{"formula": "Te", "sg": "P3121, No. 152", "case": "+3.6% shear strain between [11-20] and [1-100]", "xc": "DFT-HSE06", "computed band gap [eV]": 0.93, "experimental value": "unstrained Te (hexagonal, P3121): band gap 0.32 eV (electrical conductivity)"}
{"formula": "glaserite-type K3ErV2O8", "sg": "P-3m1, No. 164", "xc": "PBEsol0", "net magnetic moment [μB/atom]": 0.21}
{"formula": "FeAg2CuO4", "sg": "P2/m, No. 10", "xc": "PET-OMat-S (machine-learned potential)", "remark": "doubtful: it relaxed to a cell whose proportions differ from the given one's by over 8%", "bulk modulus [GPa]": 122}
{"formula": "Cu2AgSb", "sg": "P4/mmm, No. 123", "xc": "DFT-r2SCAN", "elastic constant C33 [GPa]": 138.5, "elastic constant C44 [GPa]": 25.45, "Poisson's ratio (Hill average)": 0.387, "longitudinal speed of sound in a polycrystal [km/s]": 3.932, "transverse speed of sound in a polycrystal [km/s]": 1.687, "elastic Debye temperature [K]": 224.7}
{"formula": "SiGe7", "sg": "P-4m2", "case": "at 6 GPa", "xc": "B3PW91", "computed band gap [eV]": 1.29}
{"formula": "HfMnO4", "sg": "P21/c, No. 14", "xc": "LMBJ", "net magnetic moment [μB/atom]": 0.00}
{"formula": "NiGe4", "sg": "P3121, No. 152", "xc": "DFT-r2SCAN", "formation energy [eV/atom]": 0.11}
{"formula": "Ba2CPNIBr", "sg": "Pm", "xc": "DFT-HSE06", "computed smallest direct gap [eV]": 3.766}
{"formula": "UAsSe", "sg": "I4/mmm, No. 139", "xc": "DFT-HSE06", "formation energy [eV/atom]": -1.49}
{"formula": "Ti2CrSi6", "sg": "C222, No. 21", "xc": "BEEF-vdW", "density of states within about 0.2 eV of the Fermi level [states/eV per atom]": 0.365}
{"formula": "CuFe5Se8", "sg": "F-43m, No. 216", "xc": "PBEsol+SOC", "remark": "doubtful", "density of states within about 0.4 eV of the Fermi level [states/eV per atom]": 0.727, "largest spin moment on one atom [μB]": 1.029, "largest orbital moment on one atom, in size [μB]": 0.042}
{"formula": "Co3P2O8", "sg": "P-1, No. 2", "xc": "DFT-r2SCAN", "remark": "doubtful: two programs disagree under PBEsol", "net magnetic moment [μB/atom]": 0.69}
{"formula": "Hf2AuAl", "sg": "I4/mmm, No. 139", "xc": "DFT-HSE06", "formation energy [eV/atom]": -0.41}
{"formula": "TiRu2Ni", "sg": "I-4m2, No. 119", "xc": "DFT-PBEsol", "lowest optical phonon at the zone centre (negative if imaginary) [cm⁻¹]": 161.1}
{"formula": "Ti2Se3Te", "sg": "P-6m2", "case": "+2.4% uniaxial strain along [0001], other dimensions held", "xc": "r²SCAN+D3(BJ)", "mean distance to the nearest neighbour [Å]": 2.627, "shortest distance from Te to its first shell of neighbours [Å]": 2.747, "longest distance from Te to its first shell of neighbours [Å]": 2.747}
{"formula": "TaS2", "sg": "R-3m, No. 166", "case": "at 0.5 GPa", "xc": "DFT (LDA)", "density of states within about 0.2 eV of the Fermi level [states/eV per atom]": 0.533}
{"formula": "Ta3W2Mo", "sg": "Cmmm, No. 65", "xc": "DFT (LDA)", "remark": "doubtful: it includes the strain energy of another functional's geometry", "formation energy [eV/atom]": -0.12}
{"formula": "Kr", "sg": "Im-3m, No. 229", "xc": "DD-RSH-CAM", "computed band gap [eV]": 12.57, "experimental value": "Kr (solid, Fm-3m): band gap 11.7 eV (20 K, optical absorption)"}
{"formula": "MnCo", "sg": "Pm-3m, No. 221", "xc": "PBEsol+SOC", "net magnetic moment [μB/atom]": 1.99}
{"formula": "Li3WO3H3", "sg": "R3, No. 146", "xc": "MACE-MPA-0 (machine-learned potential)", "volume [Å³/atom]": 10.7}
{"formula": "CsRbNaYCl6", "sg": "F-43m", "case": "-2.4% biaxial strain in the (001) plane", "xc": "MACE-MPA-0 (machine-learned potential)", "volume [Å³/atom]": 30.8}
{"formula": "Ga2Al10AsP7Sb4", "sg": "Cm, No. 8", "xc": "SCAN", "remark": "doubtful: it includes the strain energy of another functional's geometry", "formation energy [eV/atom]": -0.42}
{"formula": "TiNb3Ga4", "sg": "Pmm2", "case": "+3% biaxial strain in the (001) plane, other dimensions held", "xc": "DFT-r2SCAN", "mean distance to the nearest neighbour [Å]": 2.586, "shortest distance from Nb to its first shell of neighbours [Å]": 2.662, "longest distance from Nb to its first shell of neighbours [Å]": 3.296}
{"formula": "Ti6IrPt", "sg": "Pm-3, No. 200", "xc": "SevenNet-l3i5 (machine-learned potential)", "lowest optical phonon at the zone centre (negative if imaginary) [cm⁻¹]": 90.19}
{"formula": "AlRuNi2C", "sg": "P4/mmm, No. 123", "xc": "LAK", "remark": "doubtful: it includes the strain energy of another functional's geometry", "formation energy [eV/atom]": -0.14}
{"formula": "CoPtNi2Si4", "sg": "Pm, No. 6", "xc": "DFT (LDA)", "density of states within about 0.2 eV of the Fermi level [states/eV per atom]": 0.279}
{"formula": "W2Mo", "sg": "Cmcm", "case": "+2.4% biaxial strain in the (001) plane", "xc": "CHGNet 0.3.0 (machine-learned potential)", "volume [Å³/atom]": 16.3}
{"formula": "CuMn3Ag2", "sg": "Pm", "xc": "DFT-HSE06", "formation energy [eV/atom]": -0.01}
{"formula": "Ne", "sg": "Im-3m", "case": "at 2 GPa", "xc": "HSE06+BSE", "binding energy of the lowest direct exciton [eV]": 3.667, "energy of the lowest bright exciton [eV]": 11.45, "refractive index at 589 nm with excitons": 1.188, "experimental value": "Ne (solid, Fm-3m) at ambient pressure: exciton binding energy 4.1 eV (Frenkel exciton, gap minus lowest exciton energy)"}
{"formula": "Mg2Y3Al", "sg": "P-3m1", "xc": "DFT (LDA)", "density of states within about 0.2 eV of the Fermi level [states/eV per atom]": 0.978}
{"formula": "SrRu2Ga5", "sg": "Immm, No. 71", "xc": "HISS", "volume [Å³/atom]": 18.4}
{"formula": "sellaite (MgF2)", "xc": "DD-r²SCANH", "computed band gap [eV]": 13.67, "experimental value": "band gap 12.0 eV"}